Calculated properties

HSE06 ΔSCF predicts that an O atom (bonded to 2 Si at 1.63 to 1.66 Å with an angle of 131°; 1.5 Å from the defect's centre; 5.4 Å into the amorphous SiO2 from the interface) at interstitial H (charge +1; 4.1 Å into the amorphous SiO2 from the interface) in a stack of amorphous SiO2 on amorphous InGaZnO4 (remark: atoms' shifts narrowly missed their lab check; one small model of the interface) has a defect-induced shift in the O 1s binding energy of the same atom of 1.62 eV.
LAK ΔSCF on r2SCAN geometries gives an O atom (neighbours Ga at 1.80 Å (which has 4 O), Zn at 1.91 Å (4 O), Zn at 1.92 Å (5 O); 3.78 Å from the defect) at an O vacancy (charge 0; the missing O was bonded to 2 Ga and 1 Zn; nearest metals Ga at 1.0 Å, Ga at 2.0 Å, Zn at 2.4 Å, Zn at 3.1 Å and Zn at 3.6 Å) in amorphous In-Ga-Zn oxide (In:Ga:Zn = 1:3:6) (remark: not checked against measurements; a learned potential made the glass) an O 1s XPS binding energy shift vs. the mean over O atoms in the defect-free film of -0.07 eV.
PBEsol ΔSCF on r2SCAN geometries gives a S–Zr defect pair (S_O–Zr_Si) in quartz (silica) (P3221) (charge +2, atom: O with 1 Si at 1.71 Å, 1 S at 1.78 Å and 1 Zr at 2.15 Å, 1.6 Å from the defect) (remark: such values missed their lab check) an O 1s core-level shift (CLS) referenced to the ideal bulk crystal of 2.92 eV.
r2SCAN ΔSCF predicts that an O atom (of a hydroxyl; neighbours Ga at 1.87 Å (which has 4 O), Zn at 2.04 Å (4 O); H at 0.967 Å; 0.97 Å from the defect) at an O vacancy holding two H (charge +2; as one H on metal and a hydroxyl; the missing O was bonded to 2 Ga and 1 Zn; nearest metals Zn at 1.7 Å, Ga at 1.8 Å, Ga at 3.0 Å, Ga at 3.1 Å and Ga at 3.6 Å) in amorphous Ga-Zn oxide (Ga:Zn = 1:1) (remark: a learned potential made the glass; includes a lasting rearrangement of the glass; without the cell's charged background, about 0.2 eV higher per unit of positive charge) has an O 1s XPS binding energy shift vs. the mean over O atoms in the defect-free film of 1.57 eV.
r2SCAN ΔSCF gives an O atom (of a hydroxyl; neighbours Zn at 1.99 Å (which has 5 O), In at 2.12 Å (5 O); H at 0.984 Å; 0.98 Å from the defect) at interstitial H (charge -1; as a hydroxyl; nearest metals Zn at 2.4 Å, Ga at 2.6 Å, In at 2.7 Å, In at 2.8 Å and Ga at 3.0 Å) in In-Ga-Zn oxide (amorphous, 2:3:1 metal atomic ratio) (remark: a learned potential made the glass; it may ionize in a larger cell; metals trap two of the electrons, and in HSE06 such forms are almost never as stable as charge +1; without the cell's charged background, about 0.2 eV higher per unit of positive charge) an O 1s XPS binding energy shift vs. the mean over O atoms in the defect-free film of 0.67 eV.
HSE06 ΔSCF on r2SCAN geometries gives an O atom (of a hydroxyl; neighbours Zn at 2.03 Å (which has 5 O), Zn at 2.19 Å (3 O), Zn at 2.19 Å (5 O); H at 0.977 Å; 0.98 Å from the defect) at interstitial H (charge -1; as a hydroxyl; nearest metals Zn at 2.5 Å, Zn at 2.6 Å, Zn at 2.7 Å, Zn at 2.7 Å and Zn at 2.8 Å) in amorphous In-Zn oxide (In:Zn = 1:3) (remark: a learned potential made the glass; it may ionize in a larger cell; metals trap two of the electrons, and in HSE06 such forms are almost never as stable as charge +1; includes a lasting rearrangement of the glass; without the cell's charged background, about 0.2 eV higher per unit of positive charge) an O 1s XPS binding energy shift vs. the mean over O atoms in the defect-free film of 0.99 eV.
LAK ΔSCF on r2SCAN geometries gives an added O atom (bonded to 2 Hf at 1.93 to 1.97 Å with an angle of 111°; 4.1 Å into the monoclinic HfO2(010) from the electrode's outer plane) at interstitial O (4.1 Å into the monoclinic HfO2(010) from the electrode's outer plane) in a stack of (010)-oriented monoclinic HfO2 between two (001)-oriented TiN electrodes (remark: atoms' shifts narrowly missed their lab check; one small model of the interface; the stack has a lower, rebuilt form; includes a wider rearrangement of the stack; atoms move off their sites; the shift's zero is unsure by a few tenths of an eV) a BE(O 1s) − mean BE(O 1s in defect-free monoclinic HfO2(010), 3–5.5 Å from the metal) of -1.28 eV.
r2SCAN ΔSCF gives an O atom (neighbours Zn at 1.90 Å (which has 3 O), Zn at 1.92 Å (3 O), Zn at 1.98 Å (4 O), Zn at 2.01 Å (4 O); 3.5 Å from the defect) at an O vacancy holding one H (charge +1; as H on metal; the missing O was bonded to 1 In and 3 Zn; nearest metals In at 2.0 Å, Zn at 2.1 Å, Zn at 2.3 Å, Zn at 3.1 Å and Zn at 3.2 Å) in In-Zn-O in the amorphous phase (In:Zn at. ratio 1:5) (remark: not checked against measurements; a learned potential made the glass; without the cell's charged background, about 0.2 eV higher per unit of positive charge) an O 1s XPS binding energy shift vs. the mean over O atoms in the defect-free film of 0.59 eV.
PBEsol ΔSCF on HSE06 geometries gives an O atom (bonded to 3 Ga at 1.96 to 2.02 Å and 1 In at 2.24 Å; 3.0 Å from the defect's centre; 6.3 Å into the amorphous InGa3Zn2O8 from the other interface) at interstitial O (charge -2; 6.5 Å into the amorphous InGa3Zn2O8 from the interface) in a stack of bilayer of a-Al2O3 on top of a-InGa3Zn2O8 (remark: atoms' shifts narrowly missed their lab check; one small model of the interface; includes a wider rearrangement of the stack; atoms move off their sites) a defect-induced shift in the O 1s binding energy of the same atom of -0.99 eV, an initial-state term of ΔEB(O 1s) relative to the same atom in the defect-free model of -1.21 eV and a contribution of final-state screening to the oxygen 1s XPS shift compared with the same atom without the defect of 0.22 eV.
r2SCAN ΔSCF on r2SCAN+rVV10 geometries predicts that an O atom (in C2H7O3Sn; bonded to C and Sn, and to Zn of the surface) of the adsorbed product of the step O-Sn(OMe)3* + H2O → O-Sn(OH)(OMe)2* + MeOH (earlier: Sn(OMe)4 monomer binds at O-H and loses OMe as MeOH) on hydroxylated wurtzite ZnO(0001) (5.6 bridging OH/nm²) (adsorbed at an areal density of 0.92/nm²) (remark: not checked against measurements; the slab has an unscreened polarization field; the product may have lower forms) has a core-level O 1s binding-energy shift (relative to O bonded to C and Sn in gaseous Sn(OMe)4) of -2.47 eV, an initial-state part of the O 1s shift (relative to O bonded to C and Sn in gaseous Sn(OMe)4) of -1.26 eV and a final-state (screening) part of the O 1s shift (relative to O bonded to C and Sn in gaseous Sn(OMe)4) of -1.21 eV.
r2SCAN ΔSCF predicts that a Ti–vacancy defect pair (Ti_Ga–V_Ga) in β-gallium oxide (C2/m) (charge -2, on the Ga site with 4 O at 1.84 to 1.87 Å, atom: O with 3 Ga at 1.89 to 1.94 Å, 2.0 Å from the defect) (remark: such values missed their lab check) has an oxygen 1s core-electron binding energy minus its value at the same site in the defect-free lattice of -1.92 eV, an O 1s BE shift referenced to the mean over O sites in the pristine host of -1.82 eV, an O 1s BE shift due to initial-state effects, relative to the same lattice site in the pristine bulk of -2.00 eV and a core-hole screening component of the oxygen 1s XPS chemical shift vs. the same crystallographic site in the defect-free crystal of 0.08 eV.
HSE06 ΔSCF on r2SCAN geometries gives an O atom (neighbours Ga at 1.84 Å (which has 4 O), Ga at 1.92 Å (5 O), Ga at 2.01 Å (6 O); 2.8 Å from the defect) at an O vacancy holding one H (charge -1; as H on metal; the missing O was bonded to 3 Ga; nearest metals Ga at 1.9 Å, Ga at 2.1 Å, Ga at 2.2 Å, Ga at 3.2 Å and Ga at 3.3 Å) in In-Ga-O in the amorphous phase (In:Ga at. ratio 1:5) (remark: not checked against measurements; a learned potential made the glass; metals trap two of the electrons, and in HSE06 such forms are almost never as stable as charge +1; without the cell's charged background, about 0.2 eV higher per unit of positive charge) an O 1s XPS binding energy shift vs. the mean over O atoms in the defect-free film of -0.41 eV.